Computed values

Calculations on Lu on Hf's site in monoclinic HfO2 (space group P21/c) (charge +1, spin 1, about C1 symmetry, nucleus: O with 2 Hf at 2.10 to 2.27 Å and 1 Lu at 2.25 Å, 2.82 Å from the atom with the most spin) with PBEsol on HSE06 geometries (remark: a lower, rearranged state exists) yield an isotropic ¹⁷O hyperfine coupling a of -11.7 MHz, an axial ¹⁷O hyperfine coupling b (A∥ = a + 2b) of -27.1 MHz, a quadrupole coupling eQVzz/h of ¹⁷O of -5.53 MHz and a net spin on the atom (in its Voronoi cell) of 0.507 electrons.